Q: What does DFT-r2SCAN give for LaNiRuP2 [I-4m2]?
A: The interband ε2 (0.5 eV) is 71, the interband ε2 (0.75 eV) is 57, the interband ε2 (1 eV) is 39, the interband ε2 (1.25 eV) is 28, the interband ε2 (1.5 eV) is 20 and the interband ε2 (2 eV) is 15.

Task: estimate the DFT-r2SCAN result for Ca2Mg5Zn2Al [P4/mbm].
Answer: theoretical band gap 0.0 eV